r2SCAN run on TiGeSi [Cmcm] finished: mean energy for a set of vacant lattice sites = 0.99 eV
r2SCAN, without spin-orbit coupling, over all directions run on In4SiS4 [Pa-3] finished: electron band mass = 0.20 mₑ
r2SCAN run on CaPd2Ag [I4/mmm, no. 139], (114) surface finished: surface energy per unit area = 0.9 J/m^2
r2SCAN run on Ti2Pd3 [Cmcm, no. 63] finished: magnetic moment = 0.0 μ_B/atom